Crystal & System & Theory & Remark & Bond length Hf-Cl [Å] & Bond length Hf-C (to the surface) [Å] & Height above the adsorbate-free surface's top heavy atom [Å] \\
\hline
fully hydrogen-passivated diamond(111) surface, one H on every top C & Hf atom (in Cl3Hf; bonded to 3 Cl, and to C of the surface) of the adsorbed product of the step C-H* + HfCl4 → C-HfCl3* + HCl, adsorption density 1.14 nm⁻² & r2SCAN+rVV10 & the product may have lower forms & 2.32 & 2.31 & 2.4 \\